First-principles data

The etch step (*Si)(*SiH)2SiBr + HF(g) → (*Si)(*SiH)SiBrF + *SiH2 (HF breaking the Si-Si chain bond) on Si(110):H (1 H per top Si) (1.25 nm² cell) was studied in rev-vdW-DF2//r2SCAN+rVV10 (remark: not checked against measurements), where its energy of adsorption before reaction (negative = favourable) equals -0.23 eV, its reaction energy from separated reactants to product equals 0.38 eV and its product energy relative to the separated reactants at the best site found equals 0.34 eV.